Computed values

ZrCo2P2 [Fmmm] by optPBE-vdW => magnetic moment per atom 0.21 Bohr magnetons per atom
Zr3W3N4 [C2] by v2-sregTM => DOS within ~0.4 eV of E$_F$ 0.453 states/eV per atom
orthorhombic Sr$_3$CoRh$_2$Ir$_3$Ge$_6$ [F222, no. 22] by DFT-r2SCAN => DOS within ~0.4 eV of E$_F$ 0.320 states/eV per atom, SrRhIrGe$_2$–SrCoIrGe$_2$ mixing energy (I$\bar{4}$m2 endmembers as reference) -1.554 meV atom⁻¹
CoFCl, neutral cobalt vacancy in a sheet, supercell of 36 atoms by DFT-r2SCAN (remark: doubtful: it relaxed to a cell whose proportions differ from the given one's by over 8%) => ionization potential 6.85 eV